When cubic Fe5ZnO8 (iron zinc oxide) [F-43m] (-1.2% uniaxial strain parallel to [110]) is calculated with PBE, the calculated energy band gap is 0.00 eV.